Computed values

| Formula | Functional | Remark | Result |
|---|---|---|---|
| melt-quenched amorphous aluminum barium silicon oxynitride (Al0.62Ba0.2Si0.18O0.841N0.433) | r2SCAN+rVV10 | a learned potential made the glass | ⟨Z*⟩ of Al 2.59 e; ⟨Z*⟩ of Ba 2.67 e; ⟨Z*⟩ of N -2.29 e; ⟨Z*⟩ of O -2.00 e; ⟨Z*⟩ of Si 2.97 e |
| melt-quenched amorphous Zn0.74W0.2In0.06O1.43 | r2SCAN+rVV10 | a learned potential made the glass | ⟨Z*⟩ of In 3.31 e; ⟨Z*⟩ of O -1.96 e; ⟨Z*⟩ of W 5.02 e; ⟨Z*⟩ of Zn 2.18 e |
| amorphous La61Al29Ba10 oxide | r2SCAN+rVV10 | a learned potential made the glass | ⟨Z*⟩ of Al 2.58 e; ⟨Z*⟩ of Ba 2.71 e; ⟨Z*⟩ of La 3.95 e; ⟨Z*⟩ of O -2.38 e |